First-principles data

compound; space group; method; formation energy from the elements [eV/atom]
Sr₂Ni₂CoFeN₄; #2; DFT (r2SCAN); -0.37